- the reaction CH3OH* → CH2OH* + H* on Ru(0001) precovered with 2.9 tmm per nm², 1.02 nm² cell, tmm: trimethylenemethane: rev-vdW-DF2 (remark: this method missed its lab check on clean surfaces' barriers) activation barrier from the adsorbed reactant 0.80 eV, reverse activation barrier from the separately adsorbed products 0.60 eV, energy of the transition state relative to the gas-phase reactant 0.54 eV
- the reaction cyclo[CCCHCHCH]* → CCHCHCHC* on Rh(100): RPBE//rev-vdW-DF2 activation barrier from the adsorbed reactant 0.69 eV
- reaction AlH3(N(CH3)3)* → AlH2(N(CH3)3)* + H* on Al/Ni-terminated NiAl(110) precovered with 0.6 iPr-amd per nm², 1.64 nm² cell, iPr-amd: N,N'-diisopropylacetamidinate: RPBE//rev-vdW-DF2 activation barrier from the adsorbed reactant 0.09 eV, energy of the transition state relative to the gas-phase reactant -0.87 eV
- surface reaction Ir(hfac)(CO)2* -> Ir(CF3C(O)CC(CF3)O)(CO)2* + H* over the (111) facet of Ir precovered with 5.6 NH per nm², 1.61 nm² cell, hfac: hexafluoroacetylacetonate: RPBE//rev-vdW-DF2 (remark: the layer rearranges into a lower form than its reference; the layer has a lower arrangement that the search missed; the barrier may be too high, as the path starts above the reactants' lowest state; counts from the reactant's rearranged layer; the top may be too high, as its layer is in a higher form than the reactant's; the search may have missed a lower arrangement of the layer) activation barrier from the adsorbed reactant 2.75 eV
- CH3OH(ads) → CH3O(ads) + H(ads) on acetylacetonate-covered Mo(321) (1.8 ligands/nm²), 1.67 nm² cell, acac: acetylacetonate: optB88-vdW//rev-vdW-DF2 (remark: the same calculation in rev-vdW-DF2 missed its lab check on clean surfaces' barriers; the layer has a lower arrangement that the search missed) activation barrier from the adsorbed reactant 0.53 eV, reverse activation barrier from the separately adsorbed products 2.27 eV
- dissociation of adsorbed CoH(PF3)4 into adsorbed Co(PF3)4 and H on the Co-covered, Si-terminated CoSi2(111) surface (6.1 Co nm⁻²), cell cross-section 1.49 nm^2: rev-vdW-DF2 (remark: this method missed its lab check on clean surfaces' barriers; an adsorbed state may be short-lived; the barrier may be far too high, as the path may not begin at the reactant's lowest pose; the program warned about an electronic state; only an estimate, as no saddle converged) activation barrier from the adsorbed reactant 0.30 eV